When the band of the antisymmetric Si-O stretch of O bonded to two Si (one mode per cell) at the reacting site after the step O-H* + SiMe3(NEt2) → O-SiMe2(NEt2)* + CH4 on a-SiO$_2$ surface at a coverage of 4.1 OH/nm² (cell area 1.5 nm²) is calculated with r2SCAN+rVV10 (remark: not checked against measurements; one small patch, and a learned potential made the glass; the product may have lower forms), the infrared intensity (per cell, field normal to the surface) is 300 km/mol.

When the band of the Ge-H stretch of GeH bonded to Ge and two Si (one mode per cell) at the reacting site before the step Br* + H* → HBr(g) (at two bonded surface atoms (Ge-Br and Ge-H)) on otherwise H-covered Si(110) (1.3 nm² cell) is calculated with DFT (PBEsol) (remark: not checked against measurements; rough, from few k-points), the infrared intensity (per cell, summed over both in-plane directions) is 130 km/mol.